Compound, Symmetry, System, Functional, Remark, ΔEf [eV]
In2GaPAs2, "Pm, #6", "neutral In_Ga center (next to 3 As and 1 P), vs. pure elements, 24 atoms/cell", PET-OMAD-S (machine-learned potential), -, 0.15
V5B2Ge, I4/mcm, "neutral B interstitial, 32-atom cell, from the pure elements", SOGGA11, doubtful: it includes the strain energy of another functional's geometry, 1.84
W3MoS3Te5, "P1, #1", "neutral V_S center (site 1 of 3), vs. pure elements, 24 atoms/cell", rVV10, -, 3.49
PbTi2SnO6, Amm2, "neutral H interstitial, 30-atom cell, from the pure elements", PBEsol, -, 1.02
In3Ga2P2Sb3, "Cm, #8", "neutral Sb_In center (next to 4 Sb), vs. pure elements, 30 atoms/cell", PET-OMat-S (machine-learned potential), -, 1.04
LaNb2Ni9, "C2/m, #12", "neutral V_Nb center, vs. pure elements, 36 atoms/cell", PBEsol, -, 2.27
Cd8Se5Te3, "P3m1, #156", "neutral V_Se center (site 4 of 5), vs. pure elements, 48 atoms/cell", PET-OMat-S (machine-learned potential), -, 2.87
Cu2PtC6N8H6, P-3m1, "neutral H vacancy, 69-atom cell, from the pure elements", vdW-DF-C09, doubtful: it includes the strain energy of another functional's geometry, 2.26
MoCo6Al, P-6m2, "neutral Mo-on-Co antisite (site 2 of 2), 24-atom cell, from the pure elements", r2SCAN, doubtful, 0.79
Pd2SbTe3, "P-3, #147", "neutral Te_i center, vs. pure elements, 36 atoms/cell", r2SCAN, doubtful, 1.83
In2Ga5P2As5, Imm2, "neutral In vacancy (next to 4 As), 28-atom cell, from the pure elements", PET-MAD-S 1.6 (machine-learned potential), -, 3.42
Sc4IrPt2Zn, "R-3m, #166", "neutral V_Zn center, vs. pure elements, 32 atoms/cell", vdW-DF3-opt2, doubtful: it includes the strain energy of another functional's geometry, 0.71